Computed values

PBE0-D3(BJ) run on gaseous Ni(PMe3)3 finished: R(Ni-P), central atom-ligand = 2.112 Å, intrinsic atomic orbital charge on the central Ni = -0.01 e, Bader partial charge on the Ni centre = -0.11 e